Computed values

DFT-PBE gives O8 Sn3 Ti1 (space group Immm, no. 71) (-1.5% axial strain in the [100] direction) (remark: without LO-TO splitting) a highest Γ-point phonon frequency of 721 cm-1.
PBEsol+D3 predicts that cubic AlBiO₃ (at 10 GPa) has a CBM effective mass of 0.18 m0.
SevenNet-0 (machine-learned potential) predicts that Mn1 O3 Sr2 (space group Immm, no. 71) has a lowest zone-center optical phonon frequency (negative if imaginary) of 71.34 cm-1.
DFT-PBE gives SnSi5Ge6 (space group C2) (remark: doubtful) a CBM effective mass of 0.14 m0.